Computed values

Cd4 S1 Te3 (space group P-43m) was studied in DFT (PBE) (remark: doubtful: it includes the strain energy of another functional's geometry), where its mixing energy relative to CdTe and CdS in the F-43m structure equals 26.84 meV per atom. Within DFT (PBEsol), Cd2TeS (space group P-4m2) (remark: doubtful: it includes the strain energy of another functional's geometry) is found to have a mixing energy relative to CdTe and CdS in the F-43m structure of 37.84 meV per atom.